Simulation summary

r2SCAN meta-GGA predicts that a neutral vacancy on the Hf sublattice (6-fold site) in monoclinic Sn2AlHf5 (C2/c, No. 15) (32-atom cell, chemical potentials of the pure elements) has an E_form of 2.09 eV. DFT (PBEsol) predicts that a neutral vacancy on the Ge sublattice in trigonal tantalum digermanide (P3112, No. 151) (Ge-rich limit, 27-atom supercell) has an E_form of 1.62 eV. DFT-LDA predicts that a neutral vacancy on the Sc sublattice in tetragonal Zn2ScLa (P4/mmm, No. 123) (32-atom cell, chemical potentials of the pure elements) (remark: doubtful: it includes the strain energy of another functional's geometry) has an E_form of 2.35 eV. DFT (PBEsol) predicts that neutral antisite U on the Au sublattice in cubic Cu4AuU (F-43m, No. 216) (24-atom cell, chemical potentials of the pure elements) (remark: not the ground state) has an E_form of 1.04 eV. vdW-DF3-opt1 predicts that the neutral B interstitial in tetragonal CuBa2N2 (I4/mmm, No. 139) (25-atom cell, chemical potentials of the pure elements) (remark: doubtful: it includes the strain energy of another functional's geometry) has an E_form of -2.50 eV. r2SCAN meta-GGA predicts that neutral antisite Mg on the Pd sublattice (5-fold site) in tetragonal Pd3MgSr2Ge4 (P-4m2, No. 115) (30-atom cell, chemical potentials of the pure elements) has an E_form of 1.07 eV. r2SCAN meta-GGA predicts that neutral antisite Al on the Ba sublattice in tetragonal AlGaAu2Ba (I-4m2, No. 119) (25-atom cell, chemical potentials of the pure elements) has an E_form of 2.90 eV. DFT (PBEsol) predicts that neutral antisite Pd on the Ba sublattice in tetragonal Bi2Pd4Ba (P42/mnm, No. 136) (28-atom cell, chemical potentials of the pure elements) has an E_form of 1.95 eV.